First-principles data

formula & space group & system & theory & remark & enthalpy of dissolution of the solute from its elemental form [eV] \\
\hline
hexagonal Mn3Sn & P63/mmc & dilute Ti solute & r²SCAN & it replaces Mn; with a chemical potential of 0.0 eV for the replaced atom & -0.69 \\
ordered Hf0.5Ti0.5N & P4/mmm, No. 123 & isolated Fe impurity & r²SCAN & it replaces Ti; with a chemical potential of -2.13 eV for the replaced atom & 0.92 \\
YAg2Si2 & I4/mmm, No. 139 & isolated Mn impurity & r²SCAN & it replaces Ag; with a chemical potential of -0.08 eV for the replaced atom & -0.39 \\
Zr3V3C & Fd-3m, No. 227 & dilute O(C) defect & r²SCAN & with a chemical potential of -2.22 eV for the replaced atom & -6.81 \\
Co7NiSi16 & Fm-3m, No. 225 & isolated Sr impurity & r²SCAN & it replaces Si; with a chemical potential of -0.25 eV for the replaced atom & 4.56 \\
WC-type MoN & - & isolated Mn impurity & r²SCAN & it replaces Mo; with a chemical potential of 0.0 eV for the replaced atom & -0.88 \\
chi-WCo3 & - & isolated Ag impurity & r²SCAN & it replaces Co; with a chemical potential of 0.0 eV for the replaced atom & 1.96 \\
Ti4BN2 & Cmcm & dilute O solute on N's site & r²SCAN & with a chemical potential of -3.64 eV for the replaced atom & -5.22 \\
ZrSnTe & P4/nmm, No. 129 & isolated Ru impurity & r²SCAN & it replaces Sn; with a chemical potential of -0.2 eV for the replaced atom & 0.52 \\
Ba2IrO4 & I4/mmm & dilute Hf solute & r²SCAN & it replaces Ir; with a chemical potential of -0.37 eV for the replaced atom & -9.81 \\
D022 TiAl3 & I4/mmm, No. 139 & isolated Mg impurity & r²SCAN & it replaces Ti; with a chemical potential of -1.72 eV for the replaced atom & 0.44 \\
NiPd2Te2 & Ibam, No. 72 & isolated W impurity & r²SCAN & it replaces Pd; with a chemical potential of -0.42 eV for the replaced atom & 1.29 \\